First-principles data

| Crystal | Symmetry | System | Method | Remark | γ_surf [J m-2] |
|---|---|---|---|---|---|
| (100) orthorhombic BiNi surface | Cmcm, orthorhombic | 9.2 Å slab | HSE06 hybrid DFT | doubtful: it includes the strain energy of another functional's geometry | 0.74 |
| (10-11) trigonal Ru2SrO6 surface | P-31m, trigonal | 10.2 Å slab | MACE-MPA-0 (machine-learned potential) | - | 0.60 |